Calculated properties

formula; system; method; remark; initial-state contribution to the O 1s binding energy shift from the average over O atoms in the defect-free film [eV]; O 1s BE shift (initial state only, same atom, defective minus pristine) [eV]
InGaZnO4 (amorphous, quench rate = 270 K/ps); "O atom (bonded to 1 In and 2 Ga; 3.05 Å from the defect) at an O vacancy holding one H (charge +1; as H on metal; the missing O was bonded to 1 In, 1 Ga and 2 Zn; nearest metals Zn at 1.6 Å, In at 2.2 Å, Zn at 2.6 Å, Ga at 3.1 Å and In at 3.4 Å)"; r2SCAN; "not checked against measurements; a learned potential made the glass; includes a lasting rearrangement of the glass; without the cell's charged background, about 0.2 eV higher per unit of positive charge; with the core hole its sign may differ"; 0.52; -0.09